Calculated properties

[B3LYP-D4/C-PCM with 12 explicit outer waters] [Sb(C2H4NO2)(OH)2(H2O)] dissolved in water, roughly square pyramidal, singlet, ligand bound by 1 amine N and 1 carboxyl O; ligand, in any protonation state: glycinate (remark: a species may have a lower form): average Sb–O(carboxyl) bond length = 2.179 angstrom, average Sb–N(amino) bond distance = 2.464 angstrom, average Sb–OH bond length = 2.058 angstrom, average Sb–Ow bond distance = 2.833 angstrom, number of hydrogen bonds donated to outer-sphere water molecules = 6, nHB accepted from outer-shell waters = 6